{"formula": "overlayer of F atoms on TiSi(210) (Si termination, b < c < a)", "case": "0.97 nm² cell", "xc": "rev-vdW-DF2", "remark": "not checked against measurements; the surface itself rearranges; lies above a mixture of thinner and denser layers in rev-vdW-DF2", "mean formation energy per adsorbate (14.4 per nm², against F2(g)) [eV]": -3.72}
{"formula": "adsorption layer of SiH3 on the (021) facet of TiSi2 (C49 phase, silicon termination, cell edges a < c < b)", "case": "1.36 nm² cell", "xc": "optB88-vdW//rev-vdW-DF2", "remark": "not checked against measurements; the surface itself rearranges", "mean formation energy per adsorbate (8.1 per nm², against SiH4(g) and H2(g)) [eV]": -0.32}
{"formula": "NH2 adlayer on the Ni/Si-terminated NiSi(010) surface (b < a < c)", "case": "1.16 nm² cell", "xc": "optB88-vdW//rev-vdW-DF2", "remark": "not checked against measurements; at best metastable in rev-vdW-DF2; lies above a mixture of thinner and denser layers in rev-vdW-DF2", "mean formation energy per adsorbate (8.7 per nm², against NH3(g) and H2(g)) [eV]": -0.64}
{"formula": "overlayer of C2H5 on Al-terminated RuAl(100)", "case": "1.07 nm² cell", "xc": "r²SCAN+rVV10//rev-vdW-DF2", "remark": "not checked against measurements; a forced packing, past saturation", "mean formation energy per adsorbate (10.2 per nm², against CH4(g) and H2(g)) [eV]": 2.07, "mean formation energy per adsorbate (11.2 per nm², against CH4(g) and H2(g)) [eV]": 2.44}
{"formula": "atomic N adlayer on Rh(211)", "case": "1.07 nm² cell", "xc": "optB88-vdW//rev-vdW-DF2", "remark": "the surface itself rearranges", "mean formation energy per adsorbate (9.4 per nm², against N2(g)) [eV]": -0.04, "mean formation energy per adsorbate (13.1 per nm², against N2(g)) [eV]": 0.34, "mean formation energy per adsorbate (18.7 per nm², against N2(g)) [eV]": 0.77}
{"formula": "overlayer of NH2 on Si-terminated CoSi2(111)", "case": "1.12 nm² cell", "xc": "rev-vdW-DF2", "remark": "not checked against measurements", "mean formation energy per adsorbate (0.9 per nm², against NH3(g) and H2(g)) [eV]": -0.86, "mean formation energy per adsorbate (3.6 per nm², against NH3(g) and H2(g)) [eV]": -0.74, "mean formation energy per adsorbate (5.4 per nm², against NH3(g) and H2(g)) [eV]": -0.70, "mean formation energy per adsorbate (8.1 per nm², against NH3(g) and H2(g)) [eV]": -0.67}
{"formula": "surface-bound CHC on the (111) facet of molybdenum", "case": "1.2 nm² cell", "xc": "RPBE//rev-vdW-DF2", "mean formation energy per adsorbate (0.8 per nm², against CH4(g) and H2(g)) [eV]": 2.07, "mean formation energy per adsorbate (2.5 per nm², against CH4(g) and H2(g)) [eV]": 1.91, "mean formation energy per adsorbate (5.0 per nm², against CH4(g) and H2(g)) [eV]": 2.02, "mean formation energy per adsorbate (5.8 per nm², against CH4(g) and H2(g)) [eV]": 2.03, "mean formation energy per adsorbate (6.7 per nm², against CH4(g) and H2(g)) [eV]": 2.31, "mean formation energy per adsorbate (7.5 per nm², against CH4(g) and H2(g)) [eV]": 2.55}
{"formula": "adlayer of TaCp on N-terminated ε-TaN(10-11)", "case": "1.96 nm² cell", "xc": "optB88-vdW//rev-vdW-DF2", "remark": "not checked against measurements", "mean formation energy per adsorbate (3.6 per nm², against Ta(s), CH4(g) and H2(g)) [eV]": 3.94, "mean formation energy per adsorbate (4.1 per nm², against Ta(s), CH4(g) and H2(g)) [eV]": 4.10}
{"formula": "atomic I adlayer on Ir(111)", "case": "1.03 nm² cell", "xc": "RPBE//rev-vdW-DF2", "mean formation energy per adsorbate (1.0 per nm², against I2(g)) [eV]": -1.37, "mean formation energy per adsorbate (1.9 per nm², against I2(g)) [eV]": -1.32, "mean formation energy per adsorbate (2.9 per nm², against I2(g)) [eV]": -1.28, "mean formation energy per adsorbate (3.9 per nm², against I2(g)) [eV]": -1.24, "mean formation energy per adsorbate (4.8 per nm², against I2(g)) [eV]": -1.13, "mean formation energy per adsorbate (5.8 per nm², against I2(g)) [eV]": -1.03}
{"formula": "an adlayer of iPr-amd on Al/Co-terminated CoAl(110)", "case": "1.6 nm² cell, iPr-amd: N,N'-diisopropylacetamidinate", "xc": "RPBE//rev-vdW-DF2", "remark": "not checked against measurements", "mean formation energy per adsorbate (1.3 per nm², against CH4(g), NH3(g) and H2(g)) [eV]": 9.03, "mean formation energy per adsorbate (1.9 per nm², against CH4(g), NH3(g) and H2(g)) [eV]": 9.50}
{"formula": "adlayer of ScCp on Sc/Si-terminated ScSi(010) (axes c < a < b)", "case": "1.6 nm² cell", "xc": "rev-vdW-DF2", "remark": "not checked against measurements; lies above a mixture of thinner and denser layers in rev-vdW-DF2", "mean formation energy per adsorbate (1.3 per nm², against Sc(s), CH4(g) and H2(g)) [eV]": 4.05, "mean formation energy per adsorbate (1.9 per nm², against Sc(s), CH4(g) and H2(g)) [eV]": 3.94}
{"formula": "an adlayer of atomic P on Si-terminated PtSi(011) (axes b < a < c)", "case": "1.58 nm² cell", "xc": "optB88-vdW//rev-vdW-DF2", "remark": "not checked against measurements; the surface itself rearranges", "mean formation energy per adsorbate (12.7 per nm², against PH3(g) and H2(g)) [eV]": -0.37, "mean formation energy per adsorbate (15.2 per nm², against PH3(g) and H2(g)) [eV]": -0.25}
{"formula": "an adlayer of MoCp on Mo/Si-terminated tetragonal MoSi2(110)", "case": "1.61 nm² cell", "xc": "r²SCAN+rVV10//rev-vdW-DF2", "remark": "not checked against measurements; at best metastable in rev-vdW-DF2; a forced packing, past saturation", "mean formation energy per adsorbate (5.6 per nm², against Mo(s), CH4(g) and H2(g)) [eV]": 6.79}
{"formula": "Cl adatom overlayer on Si-terminated WSi2(112) (tetragonal phase)", "case": "1.24 nm² cell", "xc": "r²SCAN+rVV10//rev-vdW-DF2", "remark": "not checked against measurements", "mean formation energy per adsorbate (0.8 per nm², against Cl2(g)) [eV]": -2.62, "mean formation energy per adsorbate (3.2 per nm², against Cl2(g)) [eV]": -2.53, "mean formation energy per adsorbate (4.8 per nm², against Cl2(g)) [eV]": -2.47}
{"formula": "NH2 adsorbate layer on the Si termination of ZrSi2(021) (axis convention c < a < b)", "case": "0.92 nm² cell", "xc": "r²SCAN+rVV10//rev-vdW-DF2", "remark": "not checked against measurements; the surface itself rearranges", "mean formation energy per adsorbate (8.7 per nm², against NH3(g) and H2(g)) [eV]": -0.78, "mean formation energy per adsorbate (10.9 per nm², against NH3(g) and H2(g)) [eV]": -0.63, "mean formation energy per adsorbate (13.1 per nm², against NH3(g) and H2(g)) [eV]": -0.54, "mean formation energy per adsorbate (14.2 per nm², against NH3(g) and H2(g)) [eV]": -0.50}
{"formula": "an adlayer of N(CH3)2 on Al-terminated Al3Ta(110)", "case": "1.4 nm² cell", "xc": "optB88-vdW//rev-vdW-DF2", "remark": "not checked against measurements", "mean formation energy per adsorbate (0.7 per nm², against CH4(g), NH3(g) and H2(g)) [eV]": 0.52, "mean formation energy per adsorbate (1.4 per nm², against CH4(g), NH3(g) and H2(g)) [eV]": 0.53, "mean formation energy per adsorbate (2.2 per nm², against CH4(g), NH3(g) and H2(g)) [eV]": 0.59, "mean formation energy per adsorbate (2.9 per nm², against CH4(g), NH3(g) and H2(g)) [eV]": 0.62, "mean formation energy per adsorbate (3.6 per nm², against CH4(g), NH3(g) and H2(g)) [eV]": 0.68, "mean formation energy per adsorbate (4.3 per nm², against CH4(g), NH3(g) and H2(g)) [eV]": 0.76}